First-principles data

With r2SCAN, we obtain for a neutral palladium-site vacancy (next to 12 Pd) in palladium telluride (Pd7Te) (space group Fm-3m) (32-atom cell) a density of states within about 0.4 eV of the Fermi energy of 1.183 states/eV per atom.
With HSE06, we obtain for HgIn4As4Se (space group R3m) a calculated VBM–CBM gap of 0.28 eV.
With r2SCAN, we obtain for intermetallic Sc2IrCo (space group P4/mmm) an a-axis lattice constant of 4.522 Å and a unit cell dimension c of 3.162 Å.
With r²SCAN+D3(BJ)-ATM, we obtain for the (11-20) surface of LiAuH2 (space group R-3m) (11.0 Å film) (remark: doubtful: the k-points may have missed a band edge, or a crossing of bands) an electron affinity (EA) of 3.71 eV.
With LDA, we obtain for zinc aluminum gallium selenide (ZnAlGaSe4) (space group Imma) a hole effective mass (harmonic mean over directions) of 0.517 mₑ.
Calculations on the (11-20) surface of MnMoP2 (space group P63/mmc) (4.8 Å film) with r2SCAN (remark: doubtful) yield an E_vac − EF of 4.48 eV.
With HSE06+D3(BJ), we obtain for tin zinc oxide (Sn7ZnO8) (space group Amm2) a calculated widest band gap in the vicinity of the Fermi level of 1.195 eV and a calculated electronic gap between occupied and empty levels of 1.195 eV.
With PET-OMat-S (machine-learned potential), we obtain for Mg4Hf4Sb3As (space group Amm2) an incompressibility of 67 GPa.
With r²SCAN+SOC, we obtain for Ta2Nb4As3P3 (space group Cm) a density of states within about 0.4 eV of the Fermi energy of 0.226 states/eV per atom.
With r²SCAN+D3(BJ)-ATM, we obtain for a neutral zinc-site vacancy (site 2 of 2) in BeZn3S2Se2 (space group Cmm2) (32-atom cell) (remark: doubtful: the moment doesn't fit the electron count, so bands are partly filled on this k-mesh) a M_tot per cell of 0.889 Bohr magnetons and a maximum atom-resolved spin moment of 0.145 Bohr magnetons.
With WC, we obtain for a (10-10)-oriented surface of intermetallic Ca3Au2AgIn3 (space group P-62m) (13.7 Å film) (remark: doubtful) a density of states within about 0.2 eV of the Fermi energy of 0.472 states/eV per atom.
Calculations on a (110)-oriented surface of intermetallic CaYPt2 (space group P4/mmm) (7.3 Å film) with r²SCAN+SOC yield a surface energy γ of 1.06 J/m^2.